Calculated properties

Crystal  Space group  System  Method  Remark  Result
BaCd2  Cmmm  on the lattice of BaAg2  PET-OMAD-S (machine-learned potential)  -  shear modulus (Hill average) 8.86 GPa; Young's modulus (Hill average) 24.53 GPa; Poisson's ratio (Hill average) 0.385; longitudinal speed of sound in a polycrystal 2.587 km/s; transverse speed of sound in a polycrystal 1.120 km/s; elastic Debye temperature 123.5 K
Bi<sub>2</sub>Pb<sub>2</sub>S<sub>7</sub>  Imma, #74  -  MACE-MPA-0 (machine-learned potential)  -  shear modulus (Hill average) 13.94 GPa; Young's modulus (Hill average) 38.46 GPa; Poisson's ratio (Hill average) 0.379; longitudinal speed of sound in a polycrystal 3.483 km/s; transverse speed of sound in a polycrystal 1.536 km/s; elastic Debye temperature 172.1 K
Al<sub>4</sub>NPSb<sub>2</sub>  I-42m, #121  -  MACE-MPA-0 (machine-learned potential)  -  shear modulus (Hill average) 24.21 GPa; Young's modulus (Hill average) 66.25 GPa; elastic constant C11 102.6 GPa; elastic constant C12 73.09 GPa; elastic constant C13 74.94 GPa; elastic constant C33 105.0 GPa
C<sub>8</sub>MoSi<sub>7</sub>  P3m1, #156  -  PET-OMat-S (machine-learned potential)  -  shear modulus (Hill average) 131.7 GPa; Young's modulus (Hill average) 326.5 GPa; elastic constant C11 421.8 GPa; elastic constant C12 116.5 GPa; elastic constant C13 82.89 GPa; elastic constant C33 475.6 GPa
MgV2O4  Fd-3m  on the lattice of MgCo2O4  PET-OMat-S (machine-learned potential)  -  shear modulus (Hill average) 24.86 GPa; Young's modulus (Hill average) 72.41 GPa; elastic constant C11 289.3 GPa; elastic constant C12 272.7 GPa; elastic constant C44 49.66 GPa; Poisson's ratio (Hill average) 0.457
AlGe<sub>4</sub>Ni<sub>3</sub>Y<sub>2</sub>  P-4m2, #115  -  DFT-PBEsol  -  shear modulus (Hill average) 50.04 GPa; Young's modulus (Hill average) 132.3 GPa; elastic constant C11 187.5 GPa; elastic constant C12 63.91 GPa; elastic constant C13 111.9 GPa; elastic constant C33 172.2 GPa
BaNi2Ga5  Immm  -  SevenNet-l3i5 (machine-learned potential)  -  shear modulus (Hill average) 17.88 GPa; Young's modulus (Hill average) 47.69 GPa; Poisson's ratio (Hill average) 0.334; longitudinal speed of sound in a polycrystal 3.271 km/s; transverse speed of sound in a polycrystal 1.633 km/s; elastic Debye temperature 205.6 K
Cd<sub>3</sub>Mg<sub>2</sub>Se<sub>4</sub>Te  Imm2, #44  -  MACE-MPA-0 (machine-learned potential)  -  shear modulus (Hill average) 14.12 GPa; Young's modulus (Hill average) 37.86 GPa; Poisson's ratio (Hill average) 0.341; longitudinal speed of sound in a polycrystal 3.588 km/s; transverse speed of sound in a polycrystal 1.762 km/s; elastic Debye temperature 189.0 K
AgAl<sub>2</sub>Pd<sub>6</sub>  Fmmm, #69  constrained to the Pd<sub>6</sub>CuAl<sub>2</sub> lattice  MACE-MPA-0 (machine-learned potential)  -  shear modulus (Hill average) 56.29 GPa; Young's modulus (Hill average) 153.3 GPa; Poisson's ratio (Hill average) 0.362; longitudinal speed of sound in a polycrystal 5.070 km/s; transverse speed of sound in a polycrystal 2.359 km/s; elastic Debye temperature 323.6 K
Ru5Pt2Si2Ge2  P3m1  -  PET-OMat-S (machine-learned potential)  -  shear modulus (Hill average) 27.57 GPa; Young's modulus (Hill average) 78.91 GPa; elastic constant C11 300.2 GPa; elastic constant C12 199.0 GPa; elastic constant C13 141.5 GPa; elastic constant C33 210.8 GPa
CdNi<sub>5</sub>P  P4/mmm, #123  constrained to the Ni<sub>5</sub>InP lattice  SevenNet-l3i5 (machine-learned potential)  -  shear modulus (Hill average) 50.96 GPa; Young's modulus (Hill average) 138.7 GPa; elastic constant C11 220.6 GPa; elastic constant C12 143.9 GPa; elastic constant C13 132.7 GPa; elastic constant C33 238.0 GPa
Rh<sub>7</sub>Zn  Fm-3m, #225  -  PET-MAD-S 1.6 (machine-learned potential)  -  shear modulus (Hill average) 131.6 GPa; Young's modulus (Hill average) 331.7 GPa; elastic constant C11 357.1 GPa; elastic constant C12 167.8 GPa; elastic constant C44 164.1 GPa; Poisson's ratio (Hill average) 0.261
Al<sub>5</sub>As<sub>2</sub>Ga<sub>2</sub>Sb<sub>5</sub>  R3m, #160  -  PET-OMat-S (machine-learned potential)  -  shear modulus (Hill average) 30.20 GPa; Young's modulus (Hill average) 75.79 GPa; elastic constant C11 96.45 GPa; elastic constant C12 31.89 GPa; elastic constant C13 25.07 GPa; elastic constant C33 106.4 GPa
AlCoPtTi  I-4m2, #119  -  EAM (force field)  doubtful: it relaxed to a cell whose proportions differ from the given one's by over 8%  shear modulus (Hill average) 52.92 GPa; Young's modulus (Hill average) 144.3 GPa; elastic constant C11 215.7 GPa; elastic constant C12 154.6 GPa; elastic constant C13 156.7 GPa; elastic constant C33 218.5 GPa
AlAu<sub>5</sub>  Pmmn, #59  -  MACE-MPA-0 (machine-learned potential)  -  shear modulus (Hill average) 17.71 GPa; Young's modulus (Hill average) 50.76 GPa; Poisson's ratio (Hill average) 0.433; longitudinal speed of sound in a polycrystal 3.078 km/s; transverse speed of sound in a polycrystal 1.056 km/s; elastic Debye temperature 137.3 K
Na2AgCl  Cmcm  -  SevenNet-0 (machine-learned potential)  -  shear modulus (Hill average) 9.79 GPa; Young's modulus (Hill average) 24.69 GPa; Poisson's ratio (Hill average) 0.260; longitudinal speed of sound in a polycrystal 3.174 km/s; transverse speed of sound in a polycrystal 1.807 km/s; elastic Debye temperature 201.3 K